First-principles data

trigonal CaCu$_{2}$S$_{2}$ (space group P-3m1), (11-20) facet, 11.5 Å film by DFT-HSE06 -> CBM depth below vacuum 2.4 eV
MgHgZnS3 (space group Imm2), (010) surface, 8.0 Å film by DFT-r2SCAN -> CBM depth below vacuum 4.1 eV
monoclinic AlB$_{3}$N$_{2}$P$_{2}$ (space group Cm), nanosheet, 2 layers by HSE12 (remark: doubtful) -> CBM depth below vacuum 3.3 eV
monoclinic InAlTe$_{3}$ (space group Cc), (010) facet, 12.9 Å film by TASK -> CBM depth below vacuum 3.8 eV
Ge2Si3 (space group C2/c), (110) surface, 4.7 Å film, hydrogen-capped by DFT-PBEsol -> CBM depth below vacuum 2.8 eV
monoclinic ordered Mg$_{0.5}$Cd$_{0.5}$I$_{2}$ (space group P2/m), nanosheet, 2 layers by DFT-r2SCAN -> CBM depth below vacuum 4.0 eV
trirutile Cr$_{2}$TeO$_{6}$, (001) facet, 18.3 Å film by r²SCAN+rVV10 -> CBM depth below vacuum 6.0 eV
tetragonal GaAl$_{2}$N$_{3}$ (space group I-4m2), (100) facet, 9.4 Å film by DFT-HSE06 -> CBM depth below vacuum 2.9 eV
trigonal CsScGeBr$_{6}$ (space group P312), (11-20) facet, 10.5 Å film by DFT-r2SCAN -> CBM depth below vacuum 3.4 eV
MgZrTiO5 (space group C2/m), (001) surface, 10.2 Å film by LAK -> CBM depth below vacuum 3.6 eV
orthorhombic Pb$_{2}$CdSeTe$_{2}$ (space group Imm2), (100) facet, 8.7 Å film by vdW-DF2 -> CBM depth below vacuum 4.6 eV
rhombohedral ordered In$_{0.4}$Al$_{0.6}$P (space group R3m), (11-20) facet, 8.0 Å film by revTPSS -> CBM depth below vacuum 4.1 eV
tetragonal Ag$_{2}$CuInS$_{4}$ (space group I-4), (100) facet, 5.6 Å film by HSEsol -> CBM depth below vacuum 4.4 eV
orthorhombic SrMgSn (space group Pnma), (001) facet, 8.7 Å film by PBEsol+D3(BJ) -> CBM depth below vacuum 1.4 eV
MgPb2S2Se (space group P3m1), (11-20) surface, 6.1 Å film by HSE03 -> CBM depth below vacuum 3.7 eV
triclinic HgTl$_{4}$S$_{2}$ (space group P-1), (100) facet, 15.5 Å film by DFT-HSE06 -> CBM depth below vacuum 2.9 eV
tetragonal LaBiO$_{2}$Te (space group I4mm), (100) facet, 4.0 Å film by r²SCAN+D4 -> CBM depth below vacuum 2.7 eV
LiFeAl2O6 (space group C2/m), (010) surface, 16.8 Å film by DFT-HSE06 (remark: not the ground state) -> CBM depth below vacuum 4.7 eV
ordered HfS$_{1.4}$Se$_{0.6}$, nanosheet by r²SCAN+rVV10 -> CBM depth below vacuum 5.0 eV
AgBSe2 (space group I-42d), (110) surface, 6.0 Å film by DFT-r2SCAN -> CBM depth below vacuum 3.7 eV
Cu2CdGeSSe3(010) slab (space group Cm, No. 8), d_slab = 4.0 Å by DFT-PBEsol -> CBM depth below vacuum 4.1 eV
monoclinic ordered GeSe$_{0.25}$Te$_{0.75}$ (space group P2/c), (110) facet, 10.4 Å film by HSEsol (remark: doubtful: the cells may differ in a second way, such as a distortion that only some of them made, so their differences needn't come from the stated change) -> CBM depth below vacuum 3.6 eV
orthorhombic BaMgO$_{2}$ (space group Pnma), (001) facet, 12.0 Å film by DFT-HSE06 -> CBM depth below vacuum 1.5 eV
rhombohedral InGa$_{4}$AsSb$_{4}$ (space group R3m), (11-20) facet, 4.3 Å film by DFT (LDA) -> CBM depth below vacuum 3.9 eV